First-principles data

## triclinic C11H19Cl2NO3RuS2 [P-1, triclinic]
r2SCAN+rVV10 results
volume per atom: 10.5 Å^3/atom